Fe7Rh4Ni3 (space group Pm) was studied in DFT-PBEsol, where its mean distance from the Rh site to its 12 nearest neighbours equals 2.574 Å.
monoclinic Rh-Ag-Cu compound RhAgCu4 (space group #8) was studied in DFT-PBE, where its mean distance from the Rh site to its 12 nearest neighbours equals 2.683 Å.